Crystal; Symmetry; Case; Functional; Result
InIrYb; Pnma; -; DFT-r2SCAN; bulk modulus K 106 GPa
Au2HgSiTe4; I-42m; -; r2SCAN+rVV10; average volume per atom 30.4 Å³/atom
Ga4As2O9; Pbam; -; DFT-HSE06; computed energy gap 4.93 eV
Mg5Hf13N16; P2/m; (001) surface; DFT-r2SCAN; E_surf 1.02 J/m2
PtGe5As2; P-1; -; r2SCAN+rVV10; bulk modulus K 97 GPa
Zr5H4S2; I4/mmm; -; DFT-r2SCAN; "theoretical density 5.70 g/cm³; decomposition energy (negative if stable) 58 meV per atom; E_coh per atom 4.94 eV per atom; DOS at the Fermi level 0.39 per eV per atom"
Hf2Sc5Pb2N6; P6_3/mmc; -; DFT-r2SCAN; average volume per atom 14.8 Å³/atom
Ti3ZrSi2; Fmm2; -; DFT-r2SCAN; average volume per atom 16.4 Å³/atom
Sn3Au10Pd2; Cm; -; DFT-r2SCAN; total magnetic moment per atom 0.00 μB/atom
beta-PbO; Pbcm; (100) surface; band alignment (HSE06, as a correction to r2SCAN+rVV10); "height of the HSE06 conduction band edge above the water reduction level at pH 7 1.77 eV; HSE06 driving force for water oxidation at pH 7 -0.06 eV; lesser of the H₂ and O₂ evolution margins in neutral water at the lowest-energy facet with the HSE06 hybrid functional -0.06 eV"
Au6PtCo5O12; P-31m; -; r2SCAN+U; formation energy -0.77 eV per atom
Rb2Cu2ZnSeS2; Pnma; -; r2SCAN+rVV10; formation energy -0.79 eV per atom
Hf4C3O; Pm-3m; face: (5 1 1); DFT-r2SCAN; area fraction of {511} facets in the Wulff shape 0.0 %
(10-1)-oriented Zn5Mg2O7 surface; P2_1; -; DFT-r2SCAN; molecular H2 adsorption energy (DFT, r2SCAN) -0.14 eV
Si3AsH6; P-3; -; DD-RSH-CAM with spin-orbit coupling; computed Eg^dir − Eg (DD-RSH-CAM) 0.11 eV
Zn23Sr11Tl2O36; P1; -; G0W0 with the Bethe-Salpeter equation (from r2SCAN); "computed optical band gap (G0W0-BSE) 2.45 eV; computed exciton binding energy included in the optical gap 0.30 eV"